First-principles data

Formula; Case; Theory; Remark; Integrated s spin density within the atom's PAW sphere [electrons]; Atomic p spin population (PAW sphere) [electrons]; n_d↑ − n_d↓ in the atom's PAW sphere [electrons]
InGaZnO4 (amorphous); "In atom (neighbours O at 2.03, 2.10, 2.13, 2.24 and 2.25 Å; nearest metal Ga at 3.04 Å; 2.37 Å from the defect) at an O vacancy (charge +1; the missing O was bonded to 3 In and 1 Zn; nearest metals Zn at 1.8 Å, In at 2.2 Å, In at 2.4 Å, In at 2.5 Å and Zn at 3.0 Å)"; HSE06 on r2SCAN geometries; "a learned potential made the glass; this form is never the stable one in HSE06"; 0.004; 0.003; 0.003